Simulation summary

| compound | symmetry | functional | energy of formation [eV/atom] |
|---|---|---|---|
| trigonal zirconium phosphite (Zr(HPO₃)₂) | P3̄m1, trigonal | r²SCAN+rVV10 | -2.33 |